Simulation summary

Crystal & Space group & Case & Functional & γ$_{surf}$ [J/m^2] \\
\hline
Ba$_2$TeF$_2$ & I4/mmm & (103) face, F-terminated, with Ba beneath & r2SCAN+rVV10 & 0.53 \\
MgB$_4$O$_7$ & Cmcm & (110) face, BO-terminated, with 3 O beneath & r2SCAN & 0.65 \\